DFT results

| formula | space group | theory | constringence |
|---|---|---|---|
| C18H10F8 | P-1 | r2SCAN+rVV10 shifted to the HSE06 gap | 2.8 |
| C15H11ClN4 | P-1 | r2SCAN+rVV10 shifted to the HSE06 gap | 4.7 |
| C12H6O4·2H2O | P-1 | r2SCAN+rVV10 shifted to the HSE06 gap | 9.1 |
| LiF3 | R-3m | r2SCAN shifted to the HSE06 gap | 12 |
| BaMgF6 | C2/m | r2SCAN shifted to the HSE06 gap | 6.5 |
| C12H11N3O | P21 | r2SCAN+rVV10 shifted to the HSE06 gap | 4.7 |
| ordered Cs0.5Rb0.5AsS2 | C2 | r2SCAN+rVV10 shifted to the HSE06 gap | 7.1 |
| C15H9BrN2O | P-1 | r2SCAN+rVV10 shifted to the HSE06 gap | 7.3 |
| K2SeCl2F4 | I4/mmm | r2SCAN shifted to the HSE06 gap | 13 |
| C15H15N3O2S | P-1 | r2SCAN+rVV10 shifted to the HSE06 gap | 9.0 |
| C13H13N5O6 | P-1 | r2SCAN+rVV10 shifted to the HSE06 gap | 8.2 |
| Hg2SbF5 | P1 | r2SCAN+rVV10 shifted to the HSE06 gap | 9.4 |
| C22H4F10N4O2 | P-1 | r2SCAN+rVV10 shifted to the HSE06 gap | 8.5 |
| BaCuO2 | Cmcm | r2SCAN shifted to the HSE06 gap | 8.4 |
| C2H18N18 | P-1 | r2SCAN+rVV10 shifted to the HSE06 gap | 14 |
| C15H12BrNO2S | P-1 | r2SCAN+rVV10 shifted to the HSE06 gap | 6.4 |